With DFT (r2SCAN), we obtain for an O atom (bonded to 1 In and 3 Zn; 3.73 Å from the defect) at an O vacancy (charge +2; the missing O was bonded to 3 Ga; nearest metals Ga at 1.9 Å, Ga at 1.9 Å, Ga at 2.4 Å, Zn at 2.7 Å and Zn at 3.1 Å) in In-Ga-Zn oxide (amorphous, 1:3:2 metal atomic ratio) (remark: such values missed their lab check; a learned potential made the glass) a ¹⁷O quadrupole coupling C_Q (eQV_zz/h) of 2.24 MHz and an EFG asymmetry parameter η of 0.50. Calculations on an In atom (neighbours O at 2.12, 2.18, 2.21, 2.25, 2.33 and 2.48 Å; nearest metal Zn at 3.14 Å; 4.6 Å from the defect) at an O vacancy (charge +1; the missing O was bonded to 3 In and 1 Zn; nearest metals In at 2.1 Å, In at 2.3 Å, In at 2.4 Å, Zn at 2.4 Å and Zn at 3.0 Å) in amorphous InGaZnO4 with LAK on r2SCAN geometries (remark: a learned potential made the glass; it may ionize in a larger cell; this form is never the stable one in HSE06) yield a s-orbital spin population in the atom's PAW sphere of 0.008 electrons, a n_p↑ − n_p↓ within the atomic PAW sphere of 0.004 electrons and a d spin density integrated over the atom's PAW sphere of 0.001 electrons. Calculations on the aqueous half-reaction [SnCl4(H2O)2] + 2 e⁻ ⇌ [SnCl4]²⁻ + 2 H2O with ωB97M-V/C-PCM//B3LYP-D4 with no outer waters and a literature proton hydration energy (remark: the same calculation in ωB97M-V/SMD missed its lab check) yield a standard redox potential (vs. SHE) of 0.46 V. With hybrid DFT (HSE06), we obtain for a F–H defect pair (F_O–Hᵢ) in baddeleyite-type hafnium dioxide (charge -1, spin 1/2, on the O site with 3 Hf at a mean 2.08 Å, about C1 symmetry, nucleus: Hf with 7 O at 2.05 to 2.22 Å, 4.08 Å from the atom with the most spin) (remark: hardly checked against measurements for such a metal; this charge is never the stable one; the orbital term is left out, and may be large; the isotropic part lacks core polarization) a ¹⁷⁷Hf A-tensor eigenvalue of smallest magnitude of 18.9 MHz, a hafnium-177 hyperfine interaction tensor eigenvalue with the middle absolute value of 20.9 MHz and a ¹⁷⁷Hf A-tensor eigenvalue of largest magnitude of 21.8 MHz. Calculations on a Cl atom (bonded to Sn, and to Si of the surface; one of 2 alike) of intact adsorbed SnCl4 on bare, unpassivated NiSi(010) (space group No. 62, Pnma setting, b shortest) (at a coverage of 0.89/nm²) with PBEsol ΔSCF on r2SCAN+rVV10 geometries (remark: its lab check passed, but had no case like this; the thin slab distorts; the surface is metastable, as it has a lower form; partly dissociated, with a bond stretched by over 18%; at best metastable, as a reacted form is lower) yield a Cl 2p3/2 core-electron binding energy (CEBE) from E_F on a scale anchored to one measured line of 199.02 eV. Calculations on F_Se adjacent to V_Se in the same Se plane, free-standing 2H-WSe₂ single layer with rev-vdW-DF2 (remark: the same atoms are lower as another defect; a lower bound, as the guest's own compounds aren't counted; not checked against measurements) yield an E_f (q = 0, W-rich, μ_F from F₂ gas) of 0.62 eV and an E_f (q = 0, Se-rich, μ_F from F₂ gas) of 2.10 eV. With r2SCAN on r2SCAN+rVV10 geometries, we obtain for one N2 molecule in vitreous Si₂N₂O (diffusion bottleneck of a single cell, ring with 5 Si, 4 N and 1 O, center 1.87 Å from the nearest atom of the guest-free host, shortest contact d(N–O) = 2.18 Å) (remark: not checked against measurements; a learned potential made the glass; for the intact gas, which may also react with the glass) an E_TS − E_gas for permeation (TS: highest point of the easiest path through the glass, gas: free-gas reference state) of 5.12 eV and an activation energy for diffusion, from the most stable site to the top of the easiest path through the glass of 4.60 eV. Calculations on the gas-phase dissociative electron attachment e⁻ + tBuBr → CH3CBrCH3 + CH3⁻ (parent molecule: tert-butyl bromide) with ωB97M-V//ωB97X-D3(BJ) (remark: not checked against measurements) yield a 0 K thermochemical limit for the reaction of 3.68 eV. With PBE0-D3(BJ)//ωB97X-D3(BJ), we obtain for the gas-phase dissociative electron attachment e⁻ + SnMe2F → SnMe2⁻ + F (remark: not checked against measurements) a 0 K thermochemical limit for the reaction of 3.22 eV. Calculations on tricarbonyl(trimethylenemethane)ruthenium adsorbed on a full inhibitor layer of butylamine (bound by BuNH2 → C4H11N*; 1.7 per nm²) on non-crystalline Si₃N₄ with 4.3 surface NH₂ and 4.3 surface NH per square nanometer (1.16 nm² periodic slab, gas held at 10 Pa) with transition-state theory on HSE06-D3(BJ)//r2SCAN+rVV10 (remark: not checked against measurements; one patch of a glass that a learned potential made; the reference layer relaxed to a lower form; the slab has a lower form; with estimated vibrations) yield a log10(equilibrium coverage) of the molecularly adsorbed species at 250 °C, as a fraction of sites and with reactions neglected of -6.9. With optB88-vdW//rev-vdW-DF2, we obtain for the reaction Rh(EtCp)* + O* → Rh(cyclo[C(CHCH3)CHCHCHCH])* + OH* on Rh(211) (remark: this method puts whole depositions too far uphill) a reaction energy for separately adsorbed reactants and products of -0.40 eV. With HSE06 at r2SCAN's lattice, we obtain for a Mg–N defect pair (Mg_Al–N_O) in rhombohedral perovskite lanthanum aluminum oxide (charge state +3, C1 symmetry) (remark: the defect has a further local mode, which wasn't calculated) an average distance between the defect N atom and 2 neighboring O atoms of 1.335 Å. With rev-vdW-DF2//r2SCAN+rVV10, we obtain for the removal of one surface atom as NiF2(g) on initially unpassivated NiAl(110) with fluorine adsorbed to an areal density of 17.3 atoms/nm² (A = 0.92 nm² per surface cell) (remark: not checked against measurements; a rebuilt layer, which a real surface needn't reach; an upper bound) an E_rem, lowest value among the sites found, any ligands sourced from the surface of 6.06 eV. With ωB97X-D3(BJ), we obtain for the gas-phase ligand exchange Si(OCH3)4 + Si2H6 → SiH(OCH3)3 + CH3OSiH2SiH3 a Si-H distance (new bond, first product) of 1.48 Å, a Mayer bond order of the first product's new silicon–hydrogen bond of 0.97, a Si Hirshfeld charge (first product) of 0.50 e, a new Si–O bond length in the second product of 1.65 Å, a second-product Mayer bond order for the newly created Si–O bond of 1.14 and a reaction-site Si charge in product 2 (Hirshfeld partitioning) of 0.29 e. With DFT (r2SCAN), we obtain for a Zn atom (bonded to 4 O; 3.89 Å from the defect) at an O vacancy holding two H (charge +2; as one H on metal and a hydroxyl; the missing O was bonded to 1 Ga and 3 Zn; nearest metals Ga at 1.7 Å, Zn at 2.0 Å, Zn at 2.1 Å, Zn at 2.4 Å and Ga at 3.3 Å) in In-Ga-Zn oxide (amorphous, 1:3:6 metal atomic ratio) (remark: such values missed their lab check; a learned potential made the glass; includes a lasting rearrangement of the glass; the sign means little, as η is near 1) a zinc-67 quadrupolar coupling C_Q of -19.3 MHz and an EFG asymmetry parameter η of 0.96. Calculations on substitutional In on the Si site 3.5 Å below the Ni-terminated δ-Ni₂Si(100) surface (indexed with b < a < c) with RPBE on rescaled rev-vdW-DF2 geometries (remark: the same calculation in rev-vdW-DF2 missed its lab check on pure metals; the clean slab may be magnetic) yield an E_form(In_Si) with respect to InH₃(g) − 3/2 H₂(g) and solid Si of 0.25 eV. With BEEF-vdW on rev-vdW-DF2 geometries, we obtain for an ordered monolayer of the phosphonic acid C8H19O3P (R-PO(OH)2 → RPO3H* + ½ H2, R = octyl) on adsorbate-free Cu(100) surface (coverage 4.51 molecules nm⁻², 2 per surface cell) (remark: this kind of calculation missed its lab check; such changes were mostly too negative) a work function change upon coating of -0.67 eV. Calculations on an isolated pair of neutral Zn and Au atoms (lowest electronic state found, classical scattering by the repulsive part of the potential, by centre-of-mass energy) with scalar-relativistic ωB97M-V (remark: not checked against measurements) yield a transport cross-section σ_tr at E = 100 eV of 4.68 Å², a transport cross-section σ_tr at E = 300 eV of 3.00 Å², a transport cross-section σ_tr at E = 1000 eV of 1.69 Å² and a transport cross-section σ_tr at E = 3000 eV of 0.947 Å². With RPBE//rev-vdW-DF2, we obtain for cleavage of chlorine from surface-bound SiH₃Cl, with SiH₃ and Cl both staying adsorbed, on Mo₃Si(110) terminated by silicon (remark: not checked against measurements) a reaction energy for separately adsorbed reactants and products of 0.23 eV. With DFT (r2SCAN), we obtain for a Zn atom (bonded to 4 O; 3.23 Å from the defect) at an O vacancy (charge 0; the missing O was bonded to 2 In and 2 Zn; nearest metals In at 1.7 Å, Zn at 2.3 Å, In at 2.5 Å, Zn at 2.6 Å and Zn at 3.1 Å) in amorphous In-Zn-O with In:Zn = 1:3 (remark: not checked against measurements; a learned potential made the glass; it may ionize in a larger cell; includes a lasting rearrangement of the glass; with the core hole its sign may differ) an initial-state Zn 1s core-level shift (CLS) from the mean Zn binding energy in the defect-free film of 0.62 eV and a Zn 1s BE shift (initial state only, same atom, defective minus pristine) of 0.04 eV. Calculations on the gas-phase reaction ZnCl(Me-amd) → ZnCl + Me-amd (Me-amd: N,N'-dimethylacetamidinato) with CCSD(T)//PBE0-D3(BJ) (remark: not checked against measurements; the program warned about an electronic state) yield a reaction enthalpy for bond cleavage at 298 K of 404.5 kJ mol⁻¹. With rev-vdW-DF2, we obtain for SiH₃Br on W(110) (remark: this method missed its lab check; some starts fell apart, so it may be short-lived) an E_ads (negative if bound) of -2.77 eV and a formation energy relative to SiH₄(g), HBr(g) and H₂(g) of -3.51 eV. Calculations on a B–H defect pair (B_Mg–Hᵢ) in magnesia (ground-state configuration in each charge state) with DFT (r2SCAN) (remark: not checked against measurements) yield a lowest eigenvalue of the elastic dipole tensor in charge state 0 (positive for lattice expansion) of 1.1 eV, a middle principal value of the elastic dipole tensor P_ij at q = 0 (positive = expands the crystal) of 1.1 eV and an elastic dipole tensor, max. principal value (q = 0, > 0 for expansion) of 11.6 eV. Calculations on the reaction of H₃PO₄ with Si(OH)₃(OP(O)(OH)₂) in aqueous solution to form P(O)(OH)₂(OP(O)(OH)₂) and Si(OH)₄ (undissociated solutes at 1 mol L⁻¹ in pure water, no explicit solvent molecules) with ωB97M-V/C-PCM//B3LYP-D4 (remark: checked against only a few measurements) yield a Gibbs free energy change for the reaction at 25 °C of 19.7 kJ mol⁻¹. With optB88-vdW//rev-vdW-DF2, we obtain for Co(CO) on Co/Si-terminated CoSi₂(110) (remark: the same calculation in rev-vdW-DF2 missed its lab check) an E_form using solid Co and CH₄, H₂O and H₂ gases as references of 0.08 eV. Calculations on the oxidative addition reaction RhCl(PF₃) + HCl → RhHCl₂(PF₃) in the gas phase with ωB97X-D3(BJ) yield a r_Cl–H (broken bond, product geometry) of 2.83 Å, a MBO of the broken Cl–H bond in the product of 0.00, a product Rh-Cl bond length (bond formed by the reaction) of 2.27 Å, a Mayer bond order of the new Rh-Cl bond in the product of 0.90, a product Rh-H bond length (bond formed by the reaction) of 1.50 Å and a Mayer bond order of the new Rh-H bond in the product of 0.91. Calculations on the etch step (*Si)2(*SiH)GeH + H2O2(g) → (*Si)(*SiH)GeH(OH) + *Si(OH) (H2O2 breaking the Ge-Si back bond; Ge in place of the reacting Si atom) on Si(100)-(2×1), with one H on each dimer atom (1.18 nm² cell) with r2SCAN+rVV10 yield a d(Ge–O) of the new bond in the product of 1.84 Å and a d(Si–O) of the new bond in the product of 1.65 Å. Calculations on Ge–Sn oxidation by H₂O₂(aq) in GeSn modeled as the GeH₂(OH)-SnH₃ cluster (3 additional explicit water molecules, 1 M etchant, single-step oxidation) with ωB97M-V/C-PCM//B3LYP-D4 (remark: this method missed its lab check; B3LYP-D4 and ωB97M-V disagree, so the saddle may be misplaced; probably too high, as this functional overestimates saddles with a long O-O bond) yield an activation free energy at 25 °C (largest rise from the reactants or any earlier minimum) of 148.2 kJ mol⁻¹ and a log₁₀(k_TST/s⁻¹) per bond (25 °C, [etchant] = 1 M) of -13.2. With rev-vdW-DF2, we obtain for MoCl₃ on Mo(111) (remark: some starts fell apart, so it may be short-lived) a ΔZPE_ads of 0.03 eV, a total net Bader charge summed over the adsorbate atoms of -1.12 e, a work-function difference between the surface with and without the adsorbate, one adsorbate per 1.2 nm² of 0.62 eV and a highest unscaled harmonic adsorbate frequency ω_max of 293 1/cm. With HSE06 on r2SCAN+rVV10 geometries, we obtain for P42/nmc-phase Hf₀.₅Zr₀.₅O₂ whose cation sites are 9.38% Zn and whose O sites are 4.69% vacant, the vacancies compensating the dopant (fully relaxed Zr₁₅Hf₁₄Zn₃O₆₁ supercell, one special quasi-random structure) (remark: not checked against measurements; the tetragonal cell is distorted, and is tetragonal only on average) a highest occupied electronic level measured from that of the polar Pca2_1 structure, with energies lined up at the anions of -0.07 eV and a conduction-band offset relative to the polar Pca21 phase (anion-aligned) of 0.31 eV. Calculations on vacancies created by randomly removing Mo atoms in moly disilicide (space group No. 139) (concentration 17% on the molybdenum sublattice, 5.8 per 100 sites overall, frozen ions, orientationally averaged) with PBEsol + Kubo-Greenwood (remark: not checked against measurements; the cells have too few levels near the Fermi level for a sure extrapolation; the true value may be far higher, owing to localization; it may even be an insulator; the host has few or slow carriers, so it may be off severalfold) yield a ρ_res of 1290 μΩ·cm and a residual electrical resistivity normalized by defect concentration of 220 μΩ cm per % of sites. Calculations on solid Ni(C7H14NS2)2 (C7H14NS2 has SMILES CCCCN(CC)C(=S)[S-]) (molecular crystal, space group P21/c, 2 formula units per primitive cell) with r2SCAN-D4//rev-vdW-DF2 (remark: the same calculation in rev-vdW-DF2 missed its lab check on differences between like compounds) yield a ΔE_sub (static, no vibrations) of 176.5 kJ mol⁻¹, a molar sublimation enthalpy Δ_subH_m(298 K) of 173.3 kJ mol⁻¹ and a DFT-D4 dispersion term in the electronic sublimation energy of 104.3 kJ mol⁻¹.